RePt$_{5}$ (P$\bar{6}$2m, hexagonal) / AM05 / density of states within about 0.2 eV of the Fermi energy: 1.257 states/eV per atom